Calculated properties

Compound & Symmetry & Functional & Result \\
\hline
Ag₃NpI₂Br₆ & C2/m & r²SCAN+U & number of 4d electrons per silver atom in filled states 9.8; mean energy of the filled silver 4d states measured from the Fermi level -2.95 eV; number of 6d electrons per neptunium atom in filled states 2.2; number of 5f electrons per neptunium atom in filled states 3.8; mean energy of the filled neptunium 5f states measured from the Fermi level -1.95 eV; number of 5p electrons per iodine atom in filled states 5.3 \\
Ba₃Ir₄Zn₄ & I-43m & r²SCAN & average Bader volume of Ba 26.2 Å3; average Bader volume of Ir 24.1 Å3; average Bader volume of Zn 17.9 Å3 \\
Er2Mg3Ru & P4/mmm & r²SCAN & shear elastic modulus 33.7 GPa; modulus of elasticity 83.8 GPa; ν 0.24; calculated density 6.11 g/cm³; bulk modulus 51.4 GPa; universal anisotropy factor AU 1.3 \\
SrGa₂Al₂ & I4/mmm & r²SCAN & imaginary part of the interband dielectric function at 3 eV 24; imaginary part of the interband dielectric function at 5 eV 4.3 \\